Simulation summary

With DFT (r2SCAN), we obtain for the (010) surface of MgZn2Se3 (space group Cmc21) a specific surface energy of 0.41 J/m^2.

Calculations on Fe2Re4O16(O2)·12H2O (space group P-1) with hybrid DFT (HSE06) yield a calculated direct band gap of 2.88 eV.

With hybrid DFT (HSE06), we obtain for triclinic Zn3P2O8 (space group P-1, triclinic) a calculated direct band gap of 5.45 eV.

Calculations on trigonal BiIn5Se (space group P3, trigonal) with r2SCAN+rVV10 yield a heat of formation of -0.15 eV atom⁻¹.

Calculations on monoclinic Au5Ti2As2 (space group P21/m, monoclinic) with r2SCAN+rVV10 yield a density ρ of 12.97 g cm⁻³, a decomposition energy ΔEd (compound minus competing phases) of 42 meV/atom, a cohesive energy of 4.33 eV atom⁻¹ and a DOS at the Fermi level of 0.46 per eV per atom.

With DFT (r2SCAN), we obtain for cubic Mn8V7Si (space group Pm-3m, cubic) a heat of formation of -0.27 eV atom⁻¹.

With DFT (r2SCAN), we obtain for triclinic AgMoBaP3 (space group P1, triclinic) (no spin) a density ρ of 5.44 g cm⁻³, a cohesive energy of 4.08 eV atom⁻¹ and a DOS at the Fermi level of 0.361 per eV per atom.

Calculations on tetragonal Al2Be2Rh3Co2 (space group I4/mmm, tetragonal) with DFT (r2SCAN) yield a cell volume per atom of 11.6 Å³ per atom.

Calculations on triclinic In4C (space group P-1, triclinic) with DFT (r2SCAN) yield a cell volume per atom of 24.4 Å³ per atom.

Calculations on monoclinic NiCrSi2 (space group P21/m, monoclinic) with DFT (r2SCAN) yield a net spin moment of 0.00 μB per atom.

Calculations on MgBe(SeO4)2 (space group P-4) with DFT (r2SCAN) yield a calculated bandgap energy of 5.01 eV.

Calculations on monoclinic Ti3Cu4O8 (space group P2/c, monoclinic) with DFT (r2SCAN) yield a cell volume per atom of 12.0 Å³ per atom.

Calculations on triclinic MoInAuS4 (space group P-1, triclinic) with r2SCAN+rVV10 yield a cell volume per atom of 21.9 Å³ per atom.

With r2SCAN+U, we obtain for orthorhombic Os2CuO6 (space group Immm, orthorhombic) a heat of formation of -1.10 eV atom⁻¹.

With DFT (r2SCAN), we obtain for hexagonal ScF3 (space group P6322, hexagonal) a density ρ of 3.10 g cm⁻³, a decomposition energy ΔEd (compound minus competing phases) of 18 meV/atom and a cohesive energy of 5.90 eV atom⁻¹. In the lab, ScF3 (Pm-3m) shows a cohesive energy of 5.86 eV per atom (heats of formation). In the lab, ScF3 (rhombohedral) shows a density of 2.5 g/cm³.

Calculations on Th2HfO6 (space group P21/c) with hybrid DFT (HSE06) yield a calculated direct band gap of 6.23 eV.

With DFT (r2SCAN), we obtain for the (111) CrB-type MnB surface a specific surface energy of 2.39 J/m^2.

Calculations on monoclinic BaClF5 (space group P21/m, monoclinic) with DFT (r2SCAN) yield a compression modulus of 32 GPa.

With DFT (r2SCAN), we obtain for rhombohedral ordered Mg2.5Zn1.5CoNi3 (space group R-3m, rhombohedral) an elastic shear modulus of 59 GPa and a Young's modulus of 151 GPa.

With DFT (r2SCAN), we obtain for ZnRu2O5 (space group Pmn21) a net spin moment of 0.00 μB per atom.

With DFT (r2SCAN), we obtain for the (110) monoclinic Al2CuAgS4 surface (space group Pc, monoclinic) a specific surface energy of 0.53 J/m^2.

Calculations on monoclinic ordered Hg0.5Zn0.5F2 (space group C2/c, monoclinic) with hybrid DFT (HSE06) yield a calculated direct band gap of 4.04 eV and a calculated band gap with SOC of 3.76 eV.

Calculations on trigonal Co5Cu2O8 (space group P-3m1, trigonal) with r2SCAN+U yield a net spin moment of 0.33 μB per atom.

With anisotropic Eliashberg theory in r2SCAN, we obtain for Pd2In3 (space group P-3m1) an anisotropic Migdal–Eliashberg critical temperature Tc calculated with r²SCAN of 0.0 K.

With r2SCAN+U, we obtain for monoclinic CrZnF4 (space group P21/c, monoclinic) (remark: the magnetic order is undecided) a net spin moment of 0.67 μB per atom.

With DFT (r2SCAN), we obtain for tetragonal NiMgLi2O4 (space group I4/mmm, tetragonal) a highest magnetic moment on any atom of 0.85 μB, a saturation magnetization of 0.00 T, an absolute DOS spin polarization at EF of 0.00 % and a ferromagnetic stabilization energy relative to the lowest competing magnetic order of -16.7 meV per magnetic atom.

Calculations on hexagonal CoGeNS2 (space group P63/mmc, hexagonal) with r2SCAN+rVV10 yield a calculated direct band gap of 0.63 eV.

Calculations on rhombohedral Sc2Zn3N4 (space group R-3m, rhombohedral) with DFT (r2SCAN) yield a calculated bandgap energy of 0.50 eV.

With DFT (r2SCAN), we obtain for the (3-2-12) rhombohedral Rh6CoFe7 surface (space group R-3, rhombohedral) a specific surface energy of 2.22 J/m^2.

With r2SCAN+rVV10, we obtain for triclinic Sc2AuBiO6 (space group P1, triclinic) a heat of formation of -2.33 eV atom⁻¹.

Calculations on honeycomb layered Ni2BiNa3O6 with r2SCAN+U yield an elastic shear modulus of 69 GPa and a Young's modulus of 171 GPa.

With DFT (r2SCAN), we obtain for orthorhombic Fe4Y3Ge2Si4 (space group Cmmm, orthorhombic) a cell volume per atom of 16.6 Å³ per atom.